With B3LYP-D4/C-PCM with 12 explicit outer waters, we obtain for [Si(C3H4O3)(OH)3]− in water (trigonal bipyramidal, singlet, ligand bound by 1 alcohol O and 1 carboxyl O; ligand, in any protonation state: L-lactate) a mean bond length from Si to the ligand's alcohol O of 1.694 Å, a mean silicon–carboxyl oxygen bond length of 1.902 Å, an average Si–O(hydroxide) bond length of 1.685 Å, a hydrogen-bond number N_HB (donor: solute, acceptor: outer waters) of 3 and a number of HOH···solute hydrogen bonds from the outer waters of 7.